Computed values

[transition-state theory on optB88-vdW//r2SCAN+rVV10] amorphous SiO2 with 4.1 OH/nm², reaction Ru(PhEt)(Et-chd) → Ru(PhEt)* + Et-chd (Ru(PhEt)(Et-chd) = (1-ethyl-1,4-cyclohexadiene)(ethylbenzene)ruthenium) at a full inhibitor layer of bis(dimethylamino)dimethylsilane (bound by SiMe2(NMe2)2 + H* → SiC4H12N* + C2H7N; 2.1 per nm²), less one molecule per cell,, 1.45 nm² supercell, gas pressure 10 Pa (remark: not checked against measurements; from a constrained structure, not a true saddle; one patch of a glass that a learned potential made; the constraint may raise the top; the products lie above the transition state; the reference layer relaxed to a lower form; the slab has a lower form; with estimated vibrations): log10(k/s⁻¹) from the adsorbed state at 250 °C = -16.2
[transition-state theory on optB88-vdW//r2SCAN+rVV10] amorphous Si3N4 functionalized with fluorine at 4.3 atoms/nm² and NH at 4.3 groups/nm², reaction F* + aniline → NHPh* + HF, 1.16 nm² supercell, gas pressure 10 Pa (remark: r2SCAN+rVV10 missed its lab check on sticking probabilities; its edge-sharing tetrahedra may be unusually reactive; one patch of a glass that a learned potential made; the slab has a lower form; with estimated vibrations): log10(k/s⁻¹) from the adsorbed state at 250 °C = -1.2